Computed values

We ran r²SCAN+rVV10 on TiCl4 adsorbed on bare NiAl(110) (coverage 1.08 per nm², intact) and found that its shortest bond from adsorbate Cl to surface Al is 2.44 Å, its shortest bond from adsorbate Ti to surface Ni is 2.24 Å and its largest change in Ti-Cl bond length on adsorption is 0.206 Å.